DFT results

When Ni4Ta3 (#139) (biaxially strained by -1.6% in the (110) plane) is calculated with HSE06, the density of states N(E) averaged over approximately EF ± 0.2 eV is 0.342 states/eV per atom.

When Hg2Mg2Sr (#139) (biaxially strained by +0.8% in the (100) plane) is calculated with MACE-MPA-0 (machine-learned potential), the V/N is 27.0 Å³ per atom.

When Rh4Ni3PtGe4 (P-43m) is calculated with HSE06, the calculated band gap is 0.00 eV.

When Au3Cu2Sb (#65) is calculated with PET-MAD-S 1.6 (machine-learned potential), the lowest zone-center optical phonon frequency (negative if imaginary) is -29.73 cm^-1.

When C12H12Cl4N2Ni (#2) is calculated with HSE06+D3(BJ), the calculated band gap is 2.30 eV.

We ran OFR2 on Sc3Ni (Cmcm) and found that its calculated band gap is 0.00 eV.

We ran MVS on Cd2HgMgSTe3 (#6) and found that its average electron effective mass is 0.18 m₀.

We ran PET-OMat-S (machine-learned potential) on In3Te4 (C2/m) and found that its Hill-averaged shear modulus GH is 5.81 GPa, its E_VRH is 16.10 GPa, its VRH Poisson's ratio is 0.385, its polycrystalline longitudinal sound velocity is 2.260 km/s, its transverse elastic wave velocity in the polycrystal is 0.979 km/s and its elastic-constant Debye temperature TD is 102.2 K.